Calculated properties

| Compound | Symmetry | System | Functional | Remark | Specific surface energy [J/m^2] |
|---|---|---|---|---|---|
| (11$\bar{2}$0)-oriented Nb$_2$CSb surface | R$\bar{3}$m | film thickness 11.4 Å | BLYP | doubtful: it includes the strain energy of another functional's geometry | 1.33 |
| (110)-oriented Sc$_4$SbBi$_3$ surface | P2/c | film thickness 10.6 Å | LDA | doubtful: it includes the strain energy of another functional's geometry | 0.95 |